1. a-HfO2 with each replaced O exchanged for 2 Cl, 0.8 per nm², starting from the bare surface, recoil ejection of Hf from the surface, Hf launched straight out along the surface normal, 5×Hf-O + 1×Hf-Cl bonds, 1.50 Å under the highest atom, A = 1.19 nm², T = 0 K: r²SCAN molecular dynamics (remark: not checked against measurements; may be off, as the trajectory didn't conserve energy well; it passes close to another atom; a learned potential made the glass) threshold recoil energy at which the Hf leaves as HfClO2 18.6 eV
2. initially bare Ge(100), with buckled dimers (p(2×2)), then modified (added Br: 1.6 per nm²), recoil ejection of GeBr from the surface, kick along the outward normal to the group GeBr as a whole, which has 3 Ge-Ge bonds to the surface and whose Ge lies 2.18 Å below the highest atom, 1.28 nm² cell at 0 K: r²SCAN molecular dynamics (remark: this method missed its lab check on differences between elements' cohesive energies; the threshold for a recoil of one of its atoms alone could be quite different) Eth for recoil ejection 6.60 eV, recoil-threshold to frozen-atom-removal energy ratio 1.43
3. monolayer of MoS2, then modified (S replaced by Cl: 2.9 per nm²), recoil ejection of MoCl from the surface, kick along the outward normal to the group MoCl as a whole with ligands that it shared with its neighbours, which has 4 Mo-S, 1 Mo-Cl and 2 Cl-Mo bonds to the surface and whose Mo lies 1.90 Å below the highest atom, 1.40 nm² cell at 0 K: r²SCAN molecular dynamics (remark: not checked against measurements; it probably has to squeeze past another atom; the threshold for a recoil of one of its atoms alone could be quite different) threshold recoil energy at which the Mo leaves as MoClS 14.4 eV
4. pristine Mo(110) after an uptake of 7.2 Cl atoms nm⁻², recoil ejection of Cl from the surface, primary knock-on atom Cl in the topmost position, 3 Cl–Mo bonds to the slab, directed along the normal toward vacuum, 0.84 nm² cell, 0 K: r²SCAN molecular dynamics (remark: this method missed its lab check on differences between elements' cohesive energies; the fragment may still share charge with the slab where its flight was stopped) Eth for recoil ejection 4.35 eV, recoil-threshold to frozen-atom-removal energy ratio 1.04
5. reconstructed amorphous Al2O3 with OH, then OH replaced by Cl at 5.4 per nm², recoil ejection of AlCl from the surface, kick along the outward normal to the group fragment of 1 Al and 1 Cl as a whole with ligands that it shared with its neighbours, which has 3 Al-O and 1 Cl-Al bonds to the surface and whose Al lies 3.80 Å below the highest atom, 1.11 nm² cell at 0 K: r²SCAN molecular dynamics (remark: not checked against measurements; a weaker kick already tears the group apart; a learned potential made the glass; the threshold for a recoil of one of its atoms alone could be quite different) Eth for recoil ejection 28.1 eV, recoil-threshold to frozen-atom-removal energy ratio 2.29